Calculated properties

| crystal | symmetry | system | functional | result | experimental value |
|---|---|---|---|---|---|
| Cu3WAsSe3 | R3m | - | DFT-r2SCAN | formation energy per atom -0.29 eV/atom | - |
| Ti<sub>2</sub>Fe<sub>2</sub>Os<sub>2</sub>AlSb | P-4m2, no. 115 | - | DFT-HSE06 | calculated bandgap 1.44 eV | - |
| CdZn3Te4 | I-42m | interstitial H | r²SCAN, against HSE06's band edges | donor ionisation energy (E<sub>C</sub> − E<sub>D</sub>) 0.93 eV; acceptor ionization energy 1.07 eV; trap depth of the deepest defect level, relative to the nearest band edge 0.93 eV; H⁺ interstitial formation energy at the valence band edge 1.15 eV | - |
| Na<sub>4</sub>RuH<sub>6</sub> | P4/mnc, no. 128 | - | r²SCAN+rVV10 | magnetic moment per atom 0.00 μB/atom | - |
| CuCrO4 | Cmcm | (010) surface | r²SCAN+U+rVV10 | E<sub>surf</sub> 0.33 J/m² | - |
| pilsenite (Bi<sub>4</sub>Te<sub>3</sub>) | - | - | r²SCAN+rVV10 | density ρ 8.35 g/cm^3; decomposition energy ΔE<sub>d</sub> (compound minus competing phases) -8 meV atom⁻¹; cohesive energy 2.73 eV/atom; electronic DOS g(E<sub>F</sub>) 0.02 per eV per atom | density = 8.45 g/cm³ (pilsenite) |
| CaLu2O4 | Cmcm | - | DFT-HSE06 | calculated smallest direct gap 4.97 eV; bandgap calculated with spin–orbit coupling (SOC) 4.73 eV | - |
| Mg<sub>3</sub>CdTe<sub>4</sub> | P-43m, no. 215 | P<sub>Te</sub> | r²SCAN+rVV10, against HSE06's band edges | acceptor ionization energy 0.70 eV; trap depth of the deepest defect level, relative to the nearest band edge 0.70 eV; photon energy ħω_max at the maximum of the defect emission band 1.65 eV; defect capture barrier E<sub>b</sub> (classical) 1.68 eV | - |